r2SCAN+rVV10 gives Cs₂RuO₃ (P6̄2c, no. 190) a quadrupole coupling size (O) of 2.35 MHz and a highest NQR line (O) of 0.691 MHz.
r2SCAN predicts that LaMgNiIn₃ (Pmma, no. 51) has a quadrupole coupling size (Mg) of 10.0 MHz, a highest NQR line (Mg) of 3.01 MHz, a field gradient Vzz (Ni) of -0.97 ×10²¹ V/m², a field gradient's asymmetry (Ni) of 0.01, a quadrupole coupling size (Ni) of 3.79 MHz and a highest NQR line (Ni) of 1.90 MHz.
r2SCAN gives CuNbO₃ (R3̄c, no. 167) a quadrupole coupling size (Nb) of 24.1 MHz, a highest NQR line (Nb) of 4.02 MHz, a field gradient Vzz (O) of -2.59 ×10²¹ V/m², a field gradient's asymmetry (O) of 0.88, a quadrupole coupling size (O) of 1.60 MHz and a highest NQR line (O) of 0.432 MHz.
r2SCAN+rVV10 gives K₃MgIn₃Cl₈ (R3̄m, no. 166) a quadrupole coupling size (Mg) of 0.121 MHz, a highest NQR line (Mg) of 0.036 MHz, a field gradient Vzz (In) of 2.87 ×10²¹ V/m², a field gradient's asymmetry (In) of 0.61, a quadrupole coupling size (In) of 53.5 MHz and a highest NQR line (In) of 8.64 MHz.
r2SCAN+rVV10 predicts that C₆H₆MnO₆S (Pnma, no. 62) has a quadrupole coupling size (S) of 25.8 MHz and a highest NQR line (S) of 13.2 MHz.
r2SCAN+U predicts that Na2BaNpCl8 (P2/m) has a quadrupole coupling size (Ba) of 85.4 MHz and a highest NQR line (Ba) of 46.3 MHz.
r2SCAN+rVV10 gives Rb₂NaSbCl₆ (P2₁/c, no. 14) a quadrupole coupling size (Na) of 0.245 MHz, a highest NQR line (Na) of 0.129 MHz, a field gradient Vzz (Sb) of -0.52 ×10²¹ V/m², a field gradient's asymmetry (Sb) of 0.71, a quadrupole coupling size (Sb) of 6.76 MHz and a highest NQR line (Sb) of 1.88 MHz.
r2SCAN+U gives Ba₂Co₂PaO₆ (R3̄m, no. 166) a quadrupole coupling size (Co) of 12.9 MHz, a highest NQR line (Co) of 2.75 MHz, a field gradient Vzz (O) of 1.68 ×10²¹ V/m², a field gradient's asymmetry (O) of 0.77, a quadrupole coupling size (O) of 1.04 MHz and a highest NQR line (O) of 0.286 MHz.